We ran GGA-PBEsol on Bi2CN2O2 (P6_3/mmc) and found that its elastic stiffness c13 is 87.72 GPa, its elastic stiffness c33 is 177.4 GPa, its elastic stiffness c44 is 16.96 GPa, its ν_VRH is 0.387, its polycrystalline longitudinal sound velocity is 4.322 km s⁻¹ and its vt (polycrystal) is 1.854 km s⁻¹.